Computed values

Q: What does r2SCAN give for an O atom (bonded to 1 In, 1 Ga and 1 Zn at 1.85 to 2.07 Å) in amorphous-phase InGaZnO₄ (sample 4, generated by quenching, no defect introduced) (remark: such values missed their lab check; a learned potential made the glass)?
A: The nuclear quadrupole coupling constant C_Q of ¹⁷O is -3.99 MHz and the EFG asymmetry parameter η is 0.88.

Task: estimate the LAK on r2SCAN geometries result for an O atom (neighbours Ga at 1.80 Å (which has 4 O), In at 2.05 Å (6 O), In at 2.16 Å (6 O); 2.2 Å from the defect) at an O vacancy (charge +2; the missing O was bonded to 1 In and 2 Ga; nearest metals Ga at 2.3 Å, In at 2.5 Å, Ga at 2.6 Å, In at 3.1 Å and In at 3.6 Å) in amorphous In-Ga-Zn-O (In:Ga:Zn = 2:1:1) (remark: such values missed their lab check; a learned potential made the glass).
Answer: nuclear quadrupole coupling constant C_Q of ¹⁷O 3.94 MHz and EFG asymmetry parameter η 0.64

Q: What does HSE06 on r2SCAN geometries give for an O atom (bonded to 2 In and 2 Ga; 3.79 Å from the defect) at interstitial H (charge -1; as a hydroxyl; nearest metals Ga at 2.5 Å, Ga at 2.5 Å, In at 2.5 Å, In at 2.6 Å and In at 2.7 Å) in amorphous In-Ga oxide (In:Ga = 3:1) (remark: such values missed their lab check; a learned potential made the glass; metals trap two of the electrons, and in HSE06 such forms are almost never as stable as charge +1)?
A: The nuclear quadrupole coupling constant C_Q of ¹⁷O is -3.04 MHz.